HSE run on La2PdZnO6 (R-3), neutral Pd_La defect, 30-atom cell finished: mean outward shift of the defect site's first shell of neighbours = -0.270 Å, largest shift of a host atom = 0.368 Å
PET-OMat-S (machine-learned potential) run on (100) Ga2BN3 surface (Imm2), 7.4 Å film finished: surface energy = 1.32 J/m2
GGA-PBEsol run on (11-20) CsAgTeCl6 surface (P312), 3.5 Å film finished: surface energy = 0.20 J/m2
r²SCAN run on HfTa2MoC3 (R3m) finished: formation energy = -0.61 eV/atom
HSE run on (010) Y2Se3 surface (C2/c), 18.0 Å film finished: theoretical smallest direct gap = 2.393 eV
HSE06+D3(BJ) run on NiTe (R3m), atomically thin sheet, 2 layers finished: theoretical band gap = 0.00 eV
r2SCAN+D3(BJ)-ATM run on (100) ScIn3GaN5 surface (Imm2), 3.4 Å film (remark: doubtful: the cells may differ in a second way, such as a distortion that only some of them made, so their differences needn't come from the stated change) finished: theoretical smallest direct gap = 1.381 eV
GGA-PBEsol run on ThTl2Au2Te4 (C2/m), Pb substituting for Tl, 1 in 8 finished: substitution energy = 0.61 eV